With HSE06+D3, we obtain for SnPtSSe3 in Cm a mean spacing of the layers of 5.876 Å.
Calculations on TaSn3SSe7 in No. 6 with r2SCAN+D3(BJ) yield a mean spacing of the layers of 6.167 Å.
With HSE06+D3, we obtain for Hf4ZrS8Te2 in No. 12 a mean spacing of the layers of 6.435 Å.
With HSE06+D3, we obtain for NaAlP2Se6 in C2 a mean spacing of the layers of 6.929 Å.
With HSE06+D3, we obtain for PdSnS4 in No. 10 a mean spacing of the layers of 5.669 Å.
With r2SCAN+D3(BJ), we obtain for W2Mo3S5Se5 in No. 8 a mean spacing of the layers of 6.377 Å.
Calculations on Sn4PtS8Se2 in No. 8 with r2SCAN+D3(BJ) yield a mean spacing of the layers of 5.960 Å.
With r2SCAN+D3(BJ), we obtain for Bi5SbS3Te6 in Cm a mean spacing of the layers of 10.23 Å.
Calculations on VPtS2Se2 in No. 12 with r2SCAN+D3(BJ) yield a mean spacing of the layers of 5.410 Å.
Calculations on Nb2Mo3S7Se3 in No. 8 with r2SCAN+D3(BJ) yield a mean spacing of the layers of 6.173 Å.
With r2SCAN+D3(BJ), we obtain for a 2D sheet of BiSF in No. 156 (thickness of 2 layers) (remark: doubtful) a mean spacing of the layers of 4.820 Å.
With HSE06+D3, we obtain for InGa5Se2S4 in No. 8 a mean spacing of the layers of 8.078 Å.